Simulation summary

r2SCAN run on N2 Pd1 Pt1 Sr2 (space group Pmmm, no. 47) finished: interband ε2 (3 eV) = 4.9, interband ε2 (5 eV) = 4.1
r2SCAN run on Ga1 Ni4 Sc1 (space group Cmmm, no. 65) finished: interband ε2 (0.5 eV) = 100, interband ε2 (0.75 eV) = 51, interband ε2 (1 eV) = 40, interband ε2 (1.25 eV) = 31, interband ε2 (1.5 eV) = 25, interband ε2 (2 eV) = 19
r2SCAN run on Ag5BrCl5 (space group C2/m) finished: interband ε2 (0.5 eV) = 8.5, interband ε2 (0.75 eV) = 6.6, interband ε2 (1 eV) = 1.9, interband ε2 (1.25 eV) = 1.2, interband ε2 (1.5 eV) = 0.32, interband ε2 (2 eV) = 0.08
r2SCAN run on Na1 Pd2 Pt1 Si2 (space group Imm2, no. 44) finished: interband ε2 (3 eV) = 9.1, interband ε2 (5 eV) = 6.3